First-principles data

1. amorphous In-Ga-Zn oxide (In:Ga:Zn = 1:1:2), O atom (bonded to 2 In, 1 Ga and 1 Zn; 3.53 Å from the defect) at an O vacancy with one H 4.3 Å away (charge -1; as H on metal; the missing O was bonded to 2 In and 2 Zn; the metals nearest to the vacant site are In at 1.7 Å, Zn at 1.9 Å, Zn at 2.0 Å, Zn at 2.6 Å and Zn at 3.3 Å): r2SCAN (remark: not checked against measurements; a learned potential made the glass; it may ionize in a larger cell; metals trap two of the electrons, and in HSE06 such forms are almost never as stable as charge +1; includes a lasting rearrangement of the glass; without the cell's charged background, about 0.2 eV higher per unit of positive charge; with the core hole its sign may differ) initial-state chemical shift of the O 1s binding energy from its mean in the defect-free film 0.34 eV, initial-state ΔBE(O 1s) vs. the same atom without the defect -0.03 eV
2. amorphous 1:3:2 indium-gallium-zinc oxide, O atom (bonded to 2 Ga and 2 Zn; to 2 Ga and 1 Zn without the defect; 3.77 Å from the defect) at interstitial H (charge -1; as a hydroxyl; nearest metals Zn at 2.3 Å, Zn at 2.4 Å, Ga at 2.6 Å, In at 2.6 Å and In at 3.0 Å): r2SCAN (remark: not checked against measurements; a learned potential made the glass; metals trap two of the electrons, and in HSE06 such forms are almost never as stable as charge +1; without the cell's charged background, about 0.2 eV higher per unit of positive charge; with the core hole its sign may differ) initial-state chemical shift of the O 1s binding energy from its mean in the defect-free film 0.09 eV, initial-state ΔBE(O 1s) vs. the same atom without the defect 0.14 eV
3. amorphous In-Ga oxide (In:Ga = 1:2), O atom (bonded to 2 In and 1 Ga; to 3 In and 1 Ga without the defect; 2.61 Å from the defect) at interstitial H (charge +1; as a hydroxyl; nearest metals Ga at 2.4 Å, In at 2.6 Å, In at 2.7 Å, In at 2.9 Å and Ga at 3.1 Å): r2SCAN (remark: not checked against measurements; a learned potential made the glass; without the cell's charged background, about 0.2 eV higher per unit of positive charge; with the core hole its sign may differ) initial-state chemical shift of the O 1s binding energy from its mean in the defect-free film -0.22 eV, initial-state ΔBE(O 1s) vs. the same atom without the defect 0.09 eV
4. amorphous In-Ga oxide (In:Ga = 1:1), O atom (bonded to 2 In and 1 Ga; 3.55 Å from the defect) at an O vacancy (charge 0; the missing O was bonded to 3 In and 1 Ga; nearest metals In at 1.7 Å, In at 2.0 Å, In at 2.4 Å, Ga at 2.4 Å and Ga at 3.4 Å): r2SCAN (remark: not checked against measurements; a learned potential made the glass; with the core hole its sign may differ) initial-state chemical shift of the O 1s binding energy from its mean in the defect-free film 0.01 eV, initial-state ΔBE(O 1s) vs. the same atom without the defect -0.25 eV
5. amorphous gallium zinc oxide with an atomic Ga:Zn ratio of 1:1, O atom (bonded to 1 Ga and 2 Zn; 3.66 Å from the defect) at an O vacancy (charge 0; the missing O was bonded to 3 Ga; nearest metals Ga at 1.5 Å, Ga at 1.9 Å, Ga at 2.1 Å, Zn at 3.2 Å and Zn at 3.6 Å): r2SCAN (remark: not checked against measurements; a learned potential made the glass; includes a lasting rearrangement of the glass; with the core hole its sign may differ) initial-state chemical shift of the O 1s binding energy from its mean in the defect-free film -0.77 eV, initial-state ΔBE(O 1s) vs. the same atom without the defect -0.18 eV
6. amorphous 5:1:3 indium-gallium-zinc oxide, O atom (bonded to 3 In and 1 Zn; 3.73 Å from the defect) at interstitial H (charge -1; as a hydroxyl; nearest metals In at 2.3 Å, Zn at 2.5 Å, In at 2.5 Å, In at 2.7 Å and Zn at 3.0 Å): r2SCAN (remark: not checked against measurements; a learned potential made the glass; metals trap two of the electrons, and in HSE06 such forms are almost never as stable as charge +1; includes a lasting rearrangement of the glass; without the cell's charged background, about 0.2 eV higher per unit of positive charge; with the core hole its sign may differ) initial-state chemical shift of the O 1s binding energy from its mean in the defect-free film -0.05 eV, initial-state ΔBE(O 1s) vs. the same atom without the defect -0.07 eV
7. amorphous indium gallium oxide with an atomic In:Ga ratio of 1:5, O atom (bonded to 3 Ga; 2.59 Å from the defect) at an O vacancy holding one H (charge -1; as H on metal; the missing O was bonded to 1 In and 2 Ga; nearest metals Ga at 1.7 Å, In at 1.9 Å, Ga at 2.1 Å, Ga at 3.1 Å and Ga at 3.6 Å): r2SCAN (remark: not checked against measurements; a learned potential made the glass; metals trap two of the electrons, and in HSE06 such forms are almost never as stable as charge +1; without the cell's charged background, about 0.2 eV higher per unit of positive charge; with the core hole its sign may differ) initial-state chemical shift of the O 1s binding energy from its mean in the defect-free film 0.34 eV, initial-state ΔBE(O 1s) vs. the same atom without the defect 0.14 eV
8. amorphous indium zinc oxide with an atomic In:Zn ratio of 1:5, O atom (bonded to 4 Zn; 3.11 Å from the defect) at an O vacancy holding one H (charge +1; as H on metal; the missing O was bonded to 4 Zn; nearest metals Zn at 1.9 Å, Zn at 2.0 Å, Zn at 2.1 Å, Zn at 3.1 Å and Zn at 3.1 Å): r2SCAN (remark: not checked against measurements; a learned potential made the glass; without the cell's charged background, about 0.2 eV higher per unit of positive charge; with the core hole its sign may differ) initial-state chemical shift of the O 1s binding energy from its mean in the defect-free film 0.16 eV, initial-state ΔBE(O 1s) vs. the same atom without the defect -0.12 eV
9. amorphous 1:4:1 indium-gallium-zinc oxide, O atom (bonded to 2 Ga and 1 Zn; 3.46 Å from the defect) at interstitial H (charge +1; as a hydroxyl; nearest metals Ga at 2.3 Å, Ga at 2.6 Å, In at 2.7 Å, Zn at 3.0 Å and Ga at 3.2 Å): r2SCAN (remark: not checked against measurements; a learned potential made the glass; without the cell's charged background, about 0.2 eV higher per unit of positive charge; with the core hole its sign may differ) initial-state chemical shift of the O 1s binding energy from its mean in the defect-free film -0.09 eV, initial-state ΔBE(O 1s) vs. the same atom without the defect 0.02 eV
10. amorphous gallium zinc oxide with an atomic Ga:Zn ratio of 1:2, O atom (bonded to 1 Ga and 3 Zn; 3.64 Å from the defect) at interstitial H (charge -1; as a hydroxyl; nearest metals Zn at 2.4 Å, Zn at 2.5 Å, Ga at 2.6 Å, Zn at 2.7 Å and Ga at 3.2 Å): r2SCAN (remark: not checked against measurements; a learned potential made the glass; the structure isn't a minimum in HSE06; metals trap two of the electrons, and in HSE06 such forms are almost never as stable as charge +1; includes a lasting rearrangement of the glass; without the cell's charged background, about 0.2 eV higher per unit of positive charge; with the core hole its sign may differ) initial-state chemical shift of the O 1s binding energy from its mean in the defect-free film 0.14 eV, initial-state ΔBE(O 1s) vs. the same atom without the defect -0.04 eV
11. amorphous 2:1:1 indium-gallium-zinc oxide, O atom (neighbours Ga at 1.90 Å (which has 4 O), In at 2.11 Å (5 O), In at 2.21 Å (6 O), Zn at 2.25 Å (5 O); 3.72 Å from the defect) at an O vacancy (charge 0; the missing O was bonded to 2 In, 1 Ga and 1 Zn; nearest metals Ga at 2.2 Å, Zn at 2.2 Å, In at 2.3 Å, In at 2.6 Å and In at 3.0 Å): r2SCAN (remark: not checked against measurements; a learned potential made the glass; includes a lasting rearrangement of the glass; with the core hole its sign may differ) initial-state chemical shift of the O 1s binding energy from its mean in the defect-free film 0.75 eV, initial-state ΔBE(O 1s) vs. the same atom without the defect 0.96 eV
12. amorphous indium zinc oxide with an atomic In:Zn ratio of 5:1, O atom (bonded to 4 In; 2.78 Å from the defect) at an O vacancy holding two H (charge +2; as one H on metal and a hydroxyl; the missing O was bonded to 3 In; nearest metals In at 2.0 Å, In at 2.1 Å, In at 2.3 Å, Zn at 3.4 Å and In at 3.6 Å): r2SCAN (remark: not checked against measurements; a learned potential made the glass; without the cell's charged background, about 0.2 eV higher per unit of positive charge; with the core hole its sign may differ) initial-state chemical shift of the O 1s binding energy from its mean in the defect-free film 0.49 eV, initial-state ΔBE(O 1s) vs. the same atom without the defect 0.60 eV